* bare Re(0001), ordered monolayer of the thiol C6H6S (R-SH → RS* + ½ H2, R = phenyl): rev-vdW-DF2 (remark: not checked against measurements; a small difference, which magnifies errors; at one density or more, a ring has leant over, and binds through its carbons) reaction energy per additional molecule as coverage goes from 3.81 to 4.36 nm⁻² (negative if favourable) -0.2 eV
* bare tetragonal SrTiO3(001), TiO2-ended, ordered monolayer of the amine C10H6F17N (R-NH2 → RNH2*, R = 1H,1H,2H,2H-perfluorodecyl): BEEF-vdW on rev-vdW-DF2 geometries (remark: not checked against measurements; a small difference, which magnifies errors) reaction energy per additional molecule as coverage goes from 1.65 to 2.20 nm⁻² (negative if favourable) -1.9 eV, reaction energy per additional molecule as coverage goes from 2.20 to 3.30 nm⁻² (negative if favourable) -1.4 eV
* bare RuO2(110), ordered monolayer of the carboxylic acid C13H26O2 (R-COOH → RCOO* + H*, R = dodecyl, H* on a surface anion): BEEF-vdW on rev-vdW-DF2 geometries (remark: not checked against measurements; r2SCAN+rVV10's magnetism here may be an artefact; a small difference, which magnifies errors; at one density or more, without spin, though the layer may be magnetic) reaction energy per additional molecule as coverage goes from 2.55 to 3.40 nm⁻² (negative if favourable) -1.6 eV
* Pt(111) (clean surface), ordered monolayer of the phosphonic acid C11H23O3P (R-PO(OH)2 → RPO3H* + ½ H2, R = undec-10-enyl): rev-vdW-DF2 (remark: not checked against measurements; a small difference, which magnifies errors) reaction energy per additional molecule as coverage goes from 3.75 to 4.28 nm⁻² (negative if favourable) -1.4 eV
* bare Ir(111), ordered monolayer of the amine C4H11N (R-NH2 → RNH2*, R = butyl): r²SCAN+rVV10 on rev-vdW-DF2 geometries (remark: not checked against measurements; a thicker slab probably binds a little more strongly; a small difference, which magnifies errors) reaction energy per additional molecule as coverage goes from 3.93 to 4.49 nm⁻² (negative if favourable) -0.9 eV, reaction energy per additional molecule as coverage goes from 4.49 to 5.24 nm⁻² (negative if favourable) -0.7 eV
* adsorbate-free NiAl(110), ordered monolayer of the carboxylic acid C11H5F17O2 (R-COOH → RCOO* + ½ H2, R = 1H,1H,2H,2H-perfluorodecyl): BEEF-vdW on rev-vdW-DF2 geometries (remark: not checked against measurements; a small difference, which magnifies errors) reaction energy per additional molecule as coverage goes from 2.47 to 2.89 nm⁻² (negative if favourable) -2.5 eV, reaction energy per additional molecule as coverage goes from 2.89 to 3.46 nm⁻² (negative if favourable) -2.1 eV
* 4H-SiC(0001), with one OH on each top Si atom, ordered monolayer of the aminosilane C6H17NSi (O-H* + R-SiMe2(NMe2) → O-SiMe2R* + HNMe2, R = ethyl): BEEF-vdW on rev-vdW-DF2 geometries (remark: not checked against measurements; on the hexagonally stacked one of this polytype's two terraces; a small difference, which magnifies errors) reaction energy per additional molecule as coverage goes from 2.04 to 2.44 nm⁻² (negative if favourable) 1.8 eV, reaction energy per additional molecule as coverage goes from 2.44 to 3.05 nm⁻² (negative if favourable) -1.0 eV
* bare La<sub>2</sub>O<sub>3</sub>(0001) in its hexagonal polymorph, ordered monolayer of the amine C12H27N (R-NH2 → RNH2*, R = dodecyl): optB88-vdW on rev-vdW-DF2 geometries (remark: not checked against measurements; a small difference, which magnifies errors) reaction energy per additional molecule as coverage goes from 2.99 to 3.74 nm⁻² (negative if favourable) -2.3 eV, reaction energy per additional molecule as coverage goes from 3.74 to 4.99 nm⁻² (negative if favourable) -0.6 eV
* bare Rh(111), ordered monolayer of the carboxylic acid C13H23F3O2 (R-COOH → RCOO* + ½ H2, R = 12,12,12-trifluorododecyl): BEEF-vdW on rev-vdW-DF2 geometries (remark: not checked against measurements; a small difference, which magnifies errors) reaction energy per additional molecule as coverage goes from 3.22 to 4.02 nm⁻² (negative if favourable) -1.7 eV, reaction energy per additional molecule as coverage goes from 4.02 to 4.60 nm⁻² (negative if favourable) -0.9 eV
* adsorbate-free TiN(100), ordered monolayer of the carboxylic acid C12H24O3 (R-COOH → RCOO* + ½ H2, R = 11-hydroxyundecyl): BEEF-vdW on rev-vdW-DF2 geometries (remark: not checked against measurements; a small difference, which magnifies errors) reaction energy per additional molecule as coverage goes from 3.20 to 3.74 nm⁻² (negative if favourable) -3.2 eV, reaction energy per additional molecule as coverage goes from 3.74 to 4.48 nm⁻² (negative if favourable) -3.1 eV
* bare Cu2O(111), ordered monolayer of the amine C10H6F17N (R-NH2 → RNH2*, R = 1H,1H,2H,2H-perfluorodecyl): optB88-vdW on rev-vdW-DF2 geometries (remark: not checked against measurements; a non-stoichiometric surface may be more stable; a small difference, which magnifies errors; at one density or more, includes a rearrangement of the surface; at one density or more, the reference surface relaxed to a lower form) reaction energy per additional molecule as coverage goes from 1.61 to 2.15 nm⁻² (negative if favourable) -2.2 eV
* clean anatase TiO<sub>2</sub>(101) surface, ordered monolayer of the alcohol C8H18O (R-OH → RO* + H*, R = octyl, H* on a surface anion): optB88-vdW on rev-vdW-DF2 geometries (remark: not checked against measurements; a small difference, which magnifies errors; at one density or more, protons moved, so the layer isn't quite the equation's product) reaction energy per additional molecule as coverage goes from 2.58 to 3.45 nm⁻² (negative if favourable) -1.8 eV
* bare w-ZnO(10-10), ordered monolayer of the carboxylic acid C8H8O2 (R-COOH → RCOO* + H*, R = benzyl, H* on a surface anion): r²SCAN+rVV10 on rev-vdW-DF2 geometries (remark: not checked against measurements; a small difference, which magnifies errors) reaction energy per additional molecule as coverage goes from 2.39 to 2.98 nm⁻² (negative if favourable) -2.1 eV, reaction energy per additional molecule as coverage goes from 2.98 to 3.98 nm⁻² (negative if favourable) -2.0 eV